crystal	space group	theory	remark	result
Mn$_{3}$NiCu$_{2}$Al$_{6}$	No. 10	SevenNet-0 (machine-learned potential)	-	shear modulus (VRH average) 41.90 GPa; E$_{VRH}$ 111.4 GPa; Poisson's ratio (Hill) 0.330; isotropic aggregate V$_{P}$ 5.479 km/s; isotropic aggregate V$_{S}$ 2.763 km/s; elastic-constant Debye temperature T$_{D}$ 393.1 K
In$_{2}$AlN$_{2}$As	No. 156	PW91	doubtful: it includes the strain energy of another functional's geometry	formation energy -0.2 eV/atom